DFT results

Crystal	System	Theory	Remark	¹⁷O NMR quadrupolar coupling parameter C_Q [MHz]
amorphous In-Ga oxide (In:Ga = 1:5)	O atom (bonded to 3 Ga; 2.90 Å from the defect) at an O vacancy (charge +2; the missing O was bonded to 1 In and 2 Ga; nearest metals Ga at 2.5 Å, In at 2.7 Å, In at 3.4 Å, Ga at 3.6 Å and Ga at 3.7 Å)	HSE06 on r²SCAN geometries	such values missed their lab check; a learned potential made the glass; includes a lasting rearrangement of the glass	4.54
amorphous 3:2:1 indium-gallium-zinc oxide	O atom (bonded to 2 In, 1 Ga and 1 Zn; to 1 In, 1 Ga and 1 Zn without the defect; 2.74 Å from the defect) at interstitial H (charge -1; as H on metal; nearest metals In at 1.8 Å, In at 2.2 Å, Zn at 2.8 Å, In at 3.2 Å and Ga at 3.4 Å)	LAK on r²SCAN geometries	such values missed their lab check; a learned potential made the glass; usually not the lowest form at this charge	-4.41